{"compound": "SrBiSe3", "space_group": "P212121", "method": "r2SCAN+rVV10", "6s orbital population per Bi atom (occupied states)": 1.9, "occupied Bi 6s band centre relative to the VBM [eV]": -10.47, "6p orbital population per Bi atom (occupied states)": 2.3, "4p orbital population per Se atom (occupied states)": 4.8, "occupied Se 4p band centre relative to the VBM [eV]": -2.15}
{"compound": "MgPd9Zn2", "space_group": "P4/mmm", "method": "DFT-r2SCAN", "Pd 4d PDOS at EF (states/eV/Pd atom)": 1.07, "Zn 3d PDOS at EF (states/eV/Zn atom)": 0.012}
{"compound": "MnFe2Ti3(PO4)6", "space_group": "P1", "method": "r2SCAN+U", "Pugh's ductility index (B/G)": 2.73, "longitudinal speed of sound [km/s]": 7.59, "shear sound velocity [km/s]": 3.77, "average sound velocity [km/s]": 4.23, "ΘD [K]": 545, "minimum lattice thermal conductivity κ_min [W/(m·K)]": 1.6}
{"compound": "TaRuSi", "space_group": "Pnma", "method": "DFT-r2SCAN", "Fermi-level density of states g(EF) in the presence of SOC [per eV per atom]": 0.63, "binding energy per atom relative to free atoms (SOC included) [eV per atom]": 6.80}
{"compound": "RbKPb2F6", "space_group": "Amm2", "method": "r2SCAN shifted to the HSE06 gap", "static index of refraction (electronic only)": 1.63, "high-frequency dielectric constant ε∞": 2.65, "optical constant n at 589 nm": 1.66, "birefringence Δn at long wavelengths": 0.016, "589 nm birefringence": 0.019, "reciprocal dispersive power": 30}
{"compound": "Cs2CoPt2Se4", "space_group": "Fmmm", "method": "r2SCAN+rVV10", "largest on-site spin moment (sphere-integrated) [Bohr magnetons]": 1.12}
{"compound": "Cs2AgCmI6", "space_group": "Fm-3m", "method": "r2SCAN+rVV10", "occupied Cm 5f band center relative to the VBM [eV]": -2.82, "5p orbital population per I atom (occupied states)": 5.4, "occupied I 5p band centre relative to the VBM [eV]": -1.65}
{"compound": "Zr3PdGa3", "space_group": "C2/m", "method": "DFT-r2SCAN", "CIELAB lightness L*": 74, "colour parameter a*": 2, "yellowness (b*)": 4, "chroma (C*ab)": 4}
{"compound": "YPd3Au2", "space_group": "Cmmm", "method": "DFT-r2SCAN", "volume per atom [Å³/atom]": 17.3}
{"compound": "Rb2CePaS4", "space_group": "P2/m", "method": "r2SCAN+rVV10", "volume per atom [Å³/atom]": 28.7}
{"compound": "AgSbF6", "space_group": "Fm-3m", "method": "DFT-r2SCAN", "2p orbital population per F atom (occupied states)": 5.6, "occupied F 2p band centre relative to the VBM [eV]": -4.29}
{"compound": "Sr2Pd5Si3", "space_group": "Ibam", "method": "DFT-r2SCAN", "average volume of strontium atoms by Bader partitioning [Å^3]": 17.5, "average volume of palladium atoms by Bader partitioning [Å^3]": 21.8, "average volume of silicon atoms by Bader partitioning [Å^3]": 15.4}
{"compound": "Co3GaSn5", "space_group": "C2/m", "method": "DFT-r2SCAN", "Bader partial charge averaged over Co sites [e]": -0.55, "Bader partial charge averaged over Ga sites [e]": 0.22, "Bader partial charge averaged over Sn sites [e]": 0.28}
{"compound": "YHfN2", "space_group": "R-3m", "method": "DFT-r2SCAN", "luminous transmittance of a 10 nm thick film [%]": 89, "width of the hyperbolic frequency range [eV]": 0.00, "mean imaginary dielectric constant ε₂ due to interband transitions at wavelengths of 800 to 2500 nm": 5.6}
{"compound": "Ti6CON", "space_group": "P42nm", "method": "DFT-r2SCAN", "Ti 3d PDOS at EF (states/eV/Ti atom)": 0.65, "C 2p PDOS at EF (states/eV/C atom)": 0.066, "O 2p PDOS at EF (states/eV/O atom)": 0.047, "N 2p PDOS at EF (states/eV/N atom)": 0.047}
{"compound": "YbCoB5O10", "space_group": "P21/c", "method": "r2SCAN+U", "electron effective mass mn* (density of states) [mₑ]": 25, "effective density of states in the conduction band at 300 K [cm⁻³]": 3e+21, "energy of the next same-spin conduction band above the lowest conduction band [eV]": 0.00, "effective mass (holes) [mₑ]": 39, "hole DOS mass mdh [mₑ]": 15, "VB effective density of states at 300 K [cm⁻³]": 1.4e+21}